MACE-MPA-0 (machine-learned potential) gives Cu2CdSnO4 in #149 (under biaxial strain of +3% in the (10-10) plane) an E(ε) − E(0) of 15.85 meV/atom and an average of the two in-plane principal stresses (tension taken as positive) of 5.671 GPa.